r²SCAN gives Ni8B3C (P422) (remark: doubtful: the cell and its end members may not have kept one structure) a ΔH_mix relative to Ni₂B (I4/mcm) and Ni₂C (I4/mcm) of 3.056 meV atom⁻¹.
RPA@r2SCAN predicts that Ni₄BC (#97) has a ΔH_mix relative to Ni₂B (I4/mcm) and Ni₂C (I4/mcm) of 0.417 meV atom⁻¹.